Computed values

compound & space group & case & method & remark & result \\
\hline
substrate-free ZrO₂ film with a thickness of 8 cation layers, cut parallel to the (110) plane of the polar Pca21 crystal & - & top and bottom surfaces each with 3 adsorbed H₂O per 37 Å² cell, polar direction c & r2SCAN+rVV10 & not checked against measurements & average bond length in cation layer 1 from the surface (averaged over both surfaces) 2.143 angstrom; average bond length in cation layer 2 from the surface (averaged over both surfaces) 2.138 angstrom; average bond length in cation layer 3 from the surface (averaged over both surfaces) 2.147 angstrom; average bond length in cation layer 4 from the surface (averaged over both surfaces) 2.145 angstrom \\
underdense amorphous InGaZnO₄ of density 5.24 g/cm³ & - & O atom (bonded to 2 Ga and 1 Zn; 3.15 Å from the defect) at interstitial H (charge -1; as a hydroxyl; nearest metals Zn at 2.4 Å, Zn at 2.4 Å, Ga at 2.6 Å, In at 2.9 Å and In at 3.5 Å) & LAK on r2SCAN geometries & such values missed their lab check; a learned potential made the glass; it may ionize in a larger cell; metals trap two of the electrons, and in HSE06 such forms are almost never as stable as charge +1 & electric quadrupole coupling constant C_Q of the O-17 nucleus 5.00 MHz \\
oxygen vacancy (V_O) in the vicinity of the SiO₂/Si(001) interface & - & 0.0 Å into the Si from interface 1, total charge 0, reaction: Si-Si + HF → Si-F + H-Si & RPBE & one path at one site in one model; an end point may not be fully relaxed; more than one step, with one saddle converged; the path dips below its end; not checked against measurements & E_TS − E_FS 1.39 eV \\
gaseous SnH2I & - & name: dihydridoiodotin & ωB97X-D3(BJ) & - & ω_harm (mode 1 of 6, numbered by increasing wavenumber) 224 1/cm; ω_harm (mode 2 of 6, numbered by increasing wavenumber) 461 1/cm; ω_harm (mode 3 of 6, numbered by increasing wavenumber) 547 1/cm; ω_harm (mode 4 of 6, numbered by increasing wavenumber) 701 1/cm; ω_harm (mode 5 of 6, numbered by increasing wavenumber) 1887 1/cm; ω_harm (mode 6 of 6, numbered by increasing wavenumber) 1919 1/cm \\
amorphous oxide with a metal composition of In:Ga:Zn = 2:3:1 & - & O atom (bonded to 2 In and 2 Zn; 2.55 Å from the defect) at interstitial H (charge -1; as H on metal; nearest metals In at 1.8 Å, Ga at 1.8 Å, Zn at 2.8 Å, Ga at 3.0 Å and In at 3.1 Å) & DFT-r2SCAN & not checked against measurements; a learned potential made the glass; usually not the lowest form at this charge; without the cell's charged background, about 0.2 eV higher per unit of positive charge; with the core hole its sign may differ & initial-state chemical shift of the O 1s binding energy from its mean in the defect-free film -0.09 eV; defect-induced initial-state shift in the O 1s binding energy of the same atom -0.42 eV \\
rutile TiO2 with 1 Te for Ti in 16 formula units & - & stress-free, space group Fmm2, the ideal rutile cell's axes a ≤ b, single domain at 0 K and fixed strain & r2SCAN+rVV10 with PBEsol's Born charges and ε∞ & this method missed its lab check; a very soft mode makes the permittivity uncertain along one axis; functionals disagree on how polar it is; the cell is polar, so this may be a frozen ferroelectric's response; its symmetry isn't settled; undoped rutile TiO2 comes out much too soft & lower bound on the mean static permittivity 590; lower bound on the static permittivity along a 430; lower bound on the static permittivity along b 430; static relative permittivity along the c axis 1370 \\
polar Pca2₁ phase of HfO₂ with 9.38 cat.% Mn and compensating vacancies on 4.69% of O sites & - & stress-free, one Hf₂₉Mn₃O₆₁ SQS, monodomain, 1 = long axis, 3 = polarization direction with fluorite as the nonpolar reference & DFT-r2SCAN & not checked against measurements; the polar phase is strongly distorted & effective d33,f of a film clamped by its substrate, along c 2.05 pm/V \\
SiBrI on the Si/Ti-terminated C54 TiSi₂(131) surface (a < b < c setting) & - & - & rev-vdW-DF2 & a bond is so stretched that an adsorbate may be little more than its pieces; some starts fell apart, so it may be short-lived & Bader charge on the adsorbate (net) -0.88 e; change in work function due to adsorption of one adsorbate per 1.11 nm² 0.41 eV; top harmonic vibrational frequency of the adsorbed species 378 1/cm \\
rutile TiO2 with 2 Nd for Ti and 1 O vacancy in 16 formula units & - & lowest arrangement found, stress-free, space group P1, the ideal rutile cell's axes a ≤ b & DFT (LDA) & not checked against measurements; the rutile cell is partly reconstructed; the rutile cell can't hold a distortion that may lower it; the cell is polar, so this may be a frozen ferroelectric's response; undoped rutile TiO2 comes out much too soft; includes local shifts around the defects & ionic polarization calculated from formal charges 9.9 μC/cm² \\
a-Si₃N₄ with 4.3 NH₂/nm² and 4.3 NH/nm² & - & reaction NH2* + OctPO3H2 → C8H18O3P* + NH3 (OctPO3H2 = octylphosphonic acid), in-plane cell area 2.33 nm² & rev-vdW-DF2//r2SCAN+rVV10 & r2SCAN+rVV10 missed its lab check on barriers; its edge-sharing tetrahedra may be unusually reactive; one patch of a glass that a learned potential made; the slab has a lower form & barrier height measured from the adsorbed state 0.60 eV; saddle-point energy relative to the isolated reactants -1.13 eV \\
zinc-blende GeSi & F-43m & Nb on Ge's site, ordered model, charge +1, Nb relaxed off the site, no free-carrier scattering, 1e20 defects/cm³ & HSE06 (partly with r2SCAN force constants) + T-matrix and Boltzmann transport & the same calculation in r2SCAN missed its lab check on dopants that give free carriers; from a small supercell, whose images affect the defect strongly; the real, disordered material conducts heat much less well & average phonon-defect scattering rate at 0.5 THz due to force-constant changes only 0.032 ns⁻¹; average phonon-defect scattering rate at 1 THz due to force-constant changes only 0.56 ns⁻¹; average phonon-defect scattering rate at 1.5 THz due to force-constant changes only 3.6 ns⁻¹; average phonon-defect scattering rate at 2 THz due to force-constant changes only 19 ns⁻¹; average phonon-defect scattering rate at 3 THz due to force-constant changes only 82 ns⁻¹; average phonon-defect scattering rate at 4 THz due to force-constant changes only 67 ns⁻¹ \\
reaction CrO₂Cl₂(g) + SiH₄(g) → CrO₂(SiH₃)Cl(g) + HCl(g) & - & - & PW6B95-D3(BJ)//ωB97X-D3(BJ) & not checked against measurements; a species has a lower, rearranged form & reaction enthalpy ΔH_r (298 K) 37.2 kJ/mol \\
Ni_3 on clean InP(110) & - & putative global minimum, including any reaction with the surface & rev-vdW-DF2 & the same calculation in r2SCAN+rVV10 missed its lab check; an atom lies within the surface; it reacts with the surface, and a lower structure may well be missing & −E_form per atom of the adsorbed cluster, relative to isolated adatoms (positive = stable) 0.66 eV; energy per atom relative to the bulk metal 0.31 eV \\
loss of I⁻ from CClBrI on gas-phase electron attachment to leave neutral CClBr & - & - & ωB97M-V//ωB97X-D3(BJ) & not checked against measurements & thermodynamic threshold (T = 0 K) -1.35 eV \\
tetragonal (P42/nmc) Hf0.5Zr0.5O2 with Al on 6.25% of the cation sites and compensating vacancies on 1.56% of the O sites & - & clamped to the polar phase's (001) plane at -2% biaxial strain, in its own lowest orientation, one quasi-random Hf15Zr15Al2O63 cell & DFT (LDA) & not checked against measurements & pseudocubic lattice parameter, shortest axis 4.878 angstrom; pseudocubic lattice parameter b_pc, with a_pc ≤ b_pc ≤ c_pc 5.044 angstrom; long-axis lattice parameter of the pseudocubic cell 5.075 angstrom \\
pristine (0001) face of the α polymorph of Al₂O₃ & - & ordered monolayer of the alcohol C4H10O (R-OH → RO* + H*, R = butyl, H* on a surface anion), coverage 5.11 molecules nm⁻², 1 per surface cell & rev-vdW-DF2 & this kind of calculation missed its lab check; such tilts were far too large & chain tilt angle from the surface normal 35 degrees \\